{"compound": "pristine molybdenum (110) substrate", "system": "N atom (bonded to 3 C, and to Mo of the surface) of intact adsorbed NEt3, at a coverage of 0.89/nm²", "method": "RPBE ΔSCF on r2SCAN+rVV10 geometries", "remark": "not checked against measurements", "core-level N 1s binding-energy shift (relative to N bonded to 3 C in gaseous NEt3, after adding the adsorbate-free surface's work function) [eV]": 0.41}
{"compound": "Cd–Os pair (neutral atoms, isolated)", "system": "lowest state found, head-on (180° c.m. scattering), c.m. energies", "method": "scalar-relativistic Hartree-Fock", "remark": "not checked against measurements; lacks spin-orbit coupling, which matters here", "distance of closest approach at 1 eV [Å]": 2.440, "distance of closest approach at 3 eV [Å]": 2.145, "distance of closest approach at 10 eV [Å]": 1.847, "distance of closest approach at 30 eV [Å]": 1.561, "distance of closest approach at 100 eV [Å]": 1.241}
{"compound": "Cl:Si₀.₅Ge₀.₅(100)-2×1 with one terminal Cl on each of the two atoms of every dimer", "system": "one impact of a neutral 25 eV Ar atom, incident along the normal, on a line that passes 1.58 Å from Cl 1.9 Å above the top and 1.82 Å from Si 2.5 Å below the top, slab at 0 K, at the moment of the greatest force on the projectile", "method": "r2SCAN molecular dynamics", "remark": "one trajectory, not a mean", "force on the bombarding species [eV/Å]": 12.3, "projectile distance to the closest chlorine atom [Å]": 1.95, "depth z of the projectile (z = 0 at the topmost host atom, z > 0 below) [Å]": -2.75}
{"compound": "α-SiO₂(0001) (quartz) bearing 9.7 geminal Si-OH groups per nm²", "system": "ordered monolayer of the silanetriol C11H24O3Si (O-H* + R-Si(OH)3 → O-Si(OH)2R* + H2O, R = undec-10-enyl), Γ = 4.87 molecules nm⁻², 1/cell", "method": "rev-vdW-DF2", "remark": "this kind of calculation missed its lab check; such tilts were far too large; the silanes aren't cross-linked; includes a rearrangement of the surface", "tail-group tilt (from surface normal) [degrees]": 35}